First-principles data

We ran r2SCAN on r2SCAN+rVV10 geometries on the reaction Ge-O + NH3 → Ge-NH2 + H-O of one molecule with one Ge-O bond in GeO₂ in non-crystalline form (one 1.76 Å bond taken as representative, with Ge–O = 1.74, 1.75, 1.76, 1.77 Å around the attacked Ge and the leaving O bonded to 2 Ge at 126° to the bond) (remark: barely checked against measurements; a learned potential made the glass; other bonds change too; probably about 0.2 eV too low, to judge by coupled cluster on molecules; the highest of 2 saddles; the attacked bond doesn't fully break; a higher saddle may lie on the way) and found that its transition-state energy (relative to the free gas and the empty glass) is 0.98 eV.
We ran rev-vdW-DF2 on the reaction HfHCp(NH)Cl* → HfHCpCl* + NH* on Hf/N-terminated HfN(100) (remark: this method missed its lab check) and found that its activation barrier from the adsorbed reactant is 1.68 eV.
When an O atom (bonded to 1 In and 2 Ga; 2.52 Å from the defect) at an O vacancy holding two H (charge +2; as one H on metal and a hydroxyl; the missing O was bonded to 2 In and 1 Ga; nearest metals Ga at 1.8 Å, In at 2.1 Å, In at 2.5 Å, Ga at 2.9 Å and Zn at 3.1 Å) in amorphous In-Ga-Zn oxide (In:Ga:Zn = 2:3:1) is calculated with LAK on r2SCAN geometries (remark: such values missed their lab check; a learned potential made the glass), the quadrupole coupling C_Q of ¹⁷O is 5.75 MHz.
When the reaction Ru(cymene)(chd)* → Ru(cyclo[C(C(CH3)2)CHCHC(CH3)CHCH])(chd)* + H* on Ru(0001) precovered with 7.5 O per nm² (1.59 nm² cell, chd: 1,3-cyclohexadiene, cymene: p-cymene) is calculated with harmonic transition-state theory on RPBE//rev-vdW-DF2 (remark: includes a transfer of charge that depends on the cell, and is probably overstated; may be too fast, as any rise to the separated fragments isn't counted), the log10 of the forward rate constant in s⁻¹ (200 °C) is 0.3, the log10 of the forward rate constant in s⁻¹ (300 °C) is 2.5 and the log10 of the forward rate constant in s⁻¹ (400 °C) is 4.0.
When the Ti-Ca pair (Ti_Ga–Ca_Ga) in β-Ga₂O₃ (charge +1, spin 1/2, on the Ga site with 6 O at a mean 2.00 Å and the Ga site with 6 O at a mean 2.00 Å, about C1 symmetry, nucleus: O with 3 Ga at 1.84 to 1.97 Å, 2.79 Å from the atom with the most spin) is calculated with r2SCAN on HSE06 geometries (remark: in a test radical the isotropic part was over 25% off the all-electron value), the isotropic ¹⁷O hyperfine coupling a is -19.0 MHz and the axial ¹⁷O hyperfine coupling b (A∥ = a + 2b) is -16.9 MHz.
We ran HSE06-D3(BJ)//r2SCAN+rVV10 on the etch step (*Si)2SiF2 + Cl(g) → (*Si)SiClF2 + *Si• (Cl• breaking the Si-Si back bond; once the site has reacted with 1 F2) on Si(100)-(2×1):F with one F on each dimer atom (surface unit cell of 1.18 nm²) (remark: not checked against measurements; the path was followed in a higher electronic state; without the halogen atom's spin-orbit coupling) and found that its reaction energy (from the separated reactants to the product) is -2.03 eV.
We ran collision-limit rate theory on ωB97M-V//ωB97X-D3(BJ) on the metathesis reaction TiH₃F + AlH₃ → TiH₄ + AlH₂F in the gas phase (remark: not checked against measurements; no saddle was found, and the real rate may be far lower; the pair may be trapped as a complex) and found that its log10 of an upper bound on the reaction probability per collision (100 °C, high-pressure limit) is -7.8, its log10 of an upper bound on the reaction probability per collision (200 °C, high-pressure limit) is -6.1, its log10 of an upper bound on the reaction probability per collision (300 °C, high-pressure limit) is -5.0 and its log10 of an upper bound on the reaction probability per collision (400 °C, high-pressure limit) is -4.3.
When Sn on Ge's site next to a vacancy of Si in zinc-blende SiGe (space group F-43m) (an ordered alloy, charge 0, spin 1, about C3v symmetry, nucleus: Ge with 3 Si at 2.40 to 2.45 Å, with the most spin, mean of 3 alike) is calculated with DD-PBE0 on HSE06 geometries (remark: the ground state is unsure; probably depends on the cell's size; the isotropic part lacks core polarization), the isotropic ⁷³Ge hyperfine coupling a is -43.8 MHz and the axial ⁷³Ge hyperfine coupling b (A∥ = a + 2b) is -5.26 MHz.
We ran r²SCAN on an O atom (bonded to 3 Ga; 3.75 Å from the defect) at an O vacancy holding two H (charge 0; as two H on metals; the missing O was bonded to 3 Ga; nearest metals Ga at 1.7 Å, Ga at 1.9 Å, Ga at 2.1 Å, Zn at 2.9 Å and Ga at 3.0 Å) in amorphous Ga-Zn-O with Ga:Zn = 5:1 (remark: such values missed their lab check; a learned potential made the glass) and found that its quadrupole coupling C_Q of ¹⁷O is 5.24 MHz and its field-gradient asymmetry η is 0.55.
We ran rev-vdW-DF2 on the reaction W(cyclo[CCHCHCHCHCH])(C6H6)* → W(C6H6)* + cyclo[CCHCHCHCHCH]* on W(110) (remark: this method puts whole depositions too far uphill; an adsorbate's ring lies on the surface, and has nearly left its metal) and found that its reaction energy (each species adsorbed separately) is 0.29 eV.
When a C atom (in C5H5; bonded to H and 2 C, and to Ti of the surface; one of 5 alike) of reacted HfCp(NMe2)3 (split into C6H18HfN3 (on Si and Ti) and C5H5 (on Ti)) on clean C54-TiSi₂(001) (areal coverage of 0.64 per square nanometer) is calculated with r2SCAN on r2SCAN+rVV10 geometries (remark: the thin slab distorts; the surface is metastable, as it has a lower form; other products may be lower), the Bader charge of C (ground state) is -0.18 e, the Bader charge of C (with the core hole, counting its charge) is -1.31 e, the adsorbate's gain of Bader electrons with the core hole (which overstates the charge transfer) is 0.74 and the range of the initial-state C 1s shifts over the like atoms (highest less lowest) is 0.17 eV.
We ran HSE06 on r2SCAN geometries on an In atom (bonded to 5 O; 2.56 Å from the defect) at interstitial H (charge +1; as a hydroxyl; nearest metals Zn at 2.5 Å, Zn at 2.5 Å, In at 2.6 Å, Zn at 2.9 Å and Zn at 2.9 Å) in amorphous In-Zn-O with In:Zn = 1:1 (remark: such values missed their lab check, which had only other elements; a learned potential made the glass; the sign means little, as η is near 1) and found that its quadrupole coupling C_Q of ¹¹⁵In is -250 MHz.
When the aqueous oxidation of the Si-Si bond of SiH3-SiH3 (a cluster model of silicon) by HO2⁻ (no further explicit waters, etchant at 1 mol/L, multistep oxidation) is calculated with PBE0-D3(BJ)/SMD//B3LYP-D4 (remark: this method missed its lab check; with so few waters the barrier may be far off), the Gibbs energy barrier at 25 °C (largest rise from the reactants or any minimum reached first) is 31.8 kJ/mol and the log10 of the Eyring rate per bond in s⁻¹ (25 °C, 1 mol/L of etchant) is 7.2.
When an In atom (neighbours O at 2.12, 2.12, 2.14, 2.14 and 2.18 Å; nearest metal Ga at 3.27 Å; 2.84 Å from the defect) at interstitial H (charge +1; as a hydroxyl; nearest metals In at 2.4 Å, In at 2.6 Å, Ga at 2.8 Å, In at 2.8 Å and In at 3.0 Å) in amorphous In-Ga-O with In:Ga = 3:1 is calculated with HSE06 ΔSCF on r2SCAN geometries (remark: not checked against measurements; a learned potential made the glass; includes a lasting rearrangement of the glass; without the cell's charged background, about 0.2 eV higher per unit of positive charge), the core-level In 3d binding-energy shift (relative to its element's mean in the defect-free film) is 0.01 eV.
When a Pca2_1 HfO₂ (011) slab in vacuum (8 cation layers) (2 adsorbed H₂O per face in a 37 Å² cell, negative face given 1 H⁺ taken from the positive face, polar direction c) is calculated with one-shot HSE06 on r2SCAN+rVV10 orbitals and geometries (remark: not checked against measurements; the bare film is only metastable; sensitive to the arrangement of H), the change in ionisation energy from the bare film (from the bulk band edge, mean of both faces) is 0.40 eV.
We ran rev-vdW-DF2 on an ordered monolayer of the silanetriol C6H7F9O3Si (O-H* + R-Si(OH)3 → O-Si(OH)2R* + H2O, R = 1H,1H,2H,2H-perfluorohexyl) on hydroxylated α-Al2O3(0001), with 15.3 bridging OH per nm² (remark: not checked against measurements; the silanes aren't cross-linked; a small difference, which magnifies errors) and found that its reaction energy per added molecule (on going from 2.56 to 3.41 per nm², negative if favourable) is -1.0 eV.
When a C substitutional on N (C_N) in N₂OSi₂ (space group Cmc2₁) (net magnetization 1 μB (q = 0), 0 μB (q = -1)) is calculated with HISS + one-dimensional multiphonon theory with HSE06 coupling (remark: other routes probably dominate; such values missed their lab check badly, and real capture can be far faster), the direct multiphonon capture cross-section at 300 K (hole capture at charge -1) is 1.9e-20 cm².
We ran r²SCAN on boundary diffusion of Si along the Σ5 (001) TGB in face-centered cubic Rh (remark: this method missed its lab check) and found that its activation energy including any defect formation (along [310]) is 1.73 eV, its activation energy including any defect formation (along [-130]) is 1.73 eV, its activation energy in the easiest direction minus the bulk's is -1.12 eV and its activation energy in the easiest direction minus the bulk's, plus the segregation energy is -1.68 eV.
We ran r²SCAN on a single Co impurity atom in glassy SiOₓ with x = 1.75 (charge +3 e, most stable site in each amorphous cell, cell-averaged) (remark: the glass is a bond-switching model; charge or spin leaves the guest in some cells) and found that its net spin moment is 3 μB.
When a Na substitutional on In (Na_In) in GaInO₄Zn (space group R3m) (direction-averaged, ordered cell, neutral charge state) is calculated with r2SCAN + T-matrix and Boltzmann transport (remark: this method missed its lab check; the real, disordered material conducts heat much less well), the threshold defect concentration (lowering the lattice thermal conductivity at 300 K by 10%) is 1.6e+19 cm⁻³ and the threshold defect concentration (lowering the lattice thermal conductivity at 300 K by 50%) is 2.7e+20 cm⁻³.
We ran ωB97M(2) with measured sublimation enthalpies and rev-vdW-DF2's formation energy of the solid on the reaction MoF5(g) + 13 SiHCl3(g) → MoSi2(s) + 27/4 SiCl4(g) + 4 SiCl3F(g) + 1/4 SiF4(g) + 13/2 H2(g) (remark: the same calculation in ωB97M-V missed its lab check) and found that its reaction enthalpy at 298 K is -8.36 eV.
We ran HSE06 on Ca on Ga's site next to Mg on Ga's site in wurtzite GaN (space group P63mc) (charge -1, spin 1/2, about Cs symmetry, nucleus: N with 4 Ga at 1.93 to 1.97 Å, 2.9 Å from the atom with the most spin, mean of 2 alike) and found that its net p spin on the atom (in its PAW sphere) is 0.035 electrons.
When the etch step (*NH)SiF(CH3)2 + HF(g) → *NH2 + SiF2(CH3)2(g) (HF breaking the last Si-N back bond) on single-silanol-terminated (101) surface of α-cristobalite SiO₂ with a hydroxyl density of 4.9 nm⁻² (1.63 nm² supercell) is calculated with transition-state theory on HSE06-D3(BJ)//r2SCAN+rVV10 with a CCSD(T) cluster correction (remark: r2SCAN+rVV10 missed its lab check on barriers), the log10 of the rate of crossing the barrier in s⁻¹ (from the gas at 1 Torr, per free site, 25 °C) is -4.5, the log10 of the rate of crossing the barrier in s⁻¹ (from the gas at 1 Torr, per free site, 250 °C) is -1.4, the log10 of the rate of crossing the barrier in s⁻¹ (from the gas at 1 Torr, per free site, 600 °C) is 0.3, the log10 of the rate constant of crossing the barrier in s⁻¹ (from the adsorbed state, 25 °C) is 0.9 and the log10 of the rate constant of crossing the barrier in s⁻¹ (from the adsorbed state, 250 °C) is 5.7.
We ran r²SCAN on an O atom (bonded to 3 Ga; 2.71 Å from the defect) at an O vacancy holding one H (charge +1; as H on metal; the missing O was bonded to 4 Ga; nearest metals Ga at 1.9 Å, Ga at 2.1 Å, Ga at 2.5 Å, Ga at 2.7 Å and Ga at 3.0 Å) in amorphous In-Ga-O with In:Ga = 1:5 (remark: not checked against measurements; a learned potential made the glass; the structure isn't a minimum in HSE06; includes a lasting rearrangement of the glass; without the cell's charged background, about 0.2 eV higher per unit of positive charge; with the core hole its sign may differ) and found that its initial-state O 1s binding-energy shift (relative to its element's mean in the defect-free film) is 0.19 eV and its initial-state O 1s binding-energy shift (relative to the same atom without the defect) is 0.00 eV.